First-principles data

HSE06+SOC predicts that conduction-band electrons in Y<sub>3</sub>AsO<sub>7</sub> (space group Cmcm) has a highest power factor over relaxation time (300 K) of 3.3 ×10¹⁰ W/(m K² s), a highest power factor over relaxation time (600 K) of 9.0 ×10¹⁰ W/(m K² s) and a highest power factor over relaxation time (900 K) of 16 ×10¹⁰ W/(m K² s). HSE06+SOC gives mobile holes (h⁺) in stannite Cu<sub>2</sub>ZnGeTe<sub>4</sub> a highest power factor over relaxation time (300 K) of 4.3 ×10¹⁰ W/(m K² s), a highest power factor over relaxation time (600 K) of 15 ×10¹⁰ W/(m K² s) and a highest power factor over relaxation time (900 K) of 32 ×10¹⁰ W/(m K² s). HSE06+SOC predicts that electrons in Sr2ScAlS5 (space group Cmc21) has a highest power factor over relaxation time (300 K) of 4.3 ×10¹⁰ W/(m K² s), a highest power factor over relaxation time (600 K) of 12 ×10¹⁰ W/(m K² s) and a highest power factor over relaxation time (900 K) of 17 ×10¹⁰ W/(m K² s). HSE06+SOC predicts that mobile holes (h⁺) in Li<sub>2</sub>CrO<sub>4</sub> (space group R-3) (remark: The holes are so heavy that they may hop rather than move in bands, which the calculation assumes) has a highest power factor over relaxation time (300 K) of 5.1 ×10¹⁰ W/(m K² s), a highest power factor over relaxation time (600 K) of 5.1 ×10¹⁰ W/(m K² s) and a highest power factor over relaxation time (900 K) of 4.3 ×10¹⁰ W/(m K² s). r²SCAN+SOC predicts that conduction-band electrons in ilmenite-type NaBiO<sub>3</sub> has a highest power factor over relaxation time (300 K) of 2.6 ×10¹⁰ W/(m K² s), a highest power factor over relaxation time (600 K) of 7.0 ×10¹⁰ W/(m K² s) and a highest power factor over relaxation time (900 K) of 12 ×10¹⁰ W/(m K² s). HSE06+SOC predicts that conduction-band electrons in MgAl<sub>2</sub>Se<sub>4</sub> (space group R-3m) has a highest power factor over relaxation time (with a coefficient of at least 100 microvolt per K, 300 K) of 1.9 ×10¹⁰ W/(m K² s). HSE06+SOC gives mobile holes (h⁺) in TcP<sub>3</sub> (space group Pnma) a highest power factor over relaxation time (300 K) of 6.9 ×10¹⁰ W/(m K² s), a highest power factor over relaxation time (600 K) of 21 ×10¹⁰ W/(m K² s) and a highest power factor over relaxation time (900 K) of 36 ×10¹⁰ W/(m K² s). DFT-HSE06 predicts that hole transport in trigonal Li3PrSb2 (space group P-3m1, No. 164) has a highest power factor over relaxation time (300 K) of 5.3 ×10¹⁰ W/(m K² s), a highest power factor over relaxation time (600 K) of 19 ×10¹⁰ W/(m K² s) and a highest power factor over relaxation time (900 K) of 40 ×10¹⁰ W/(m K² s).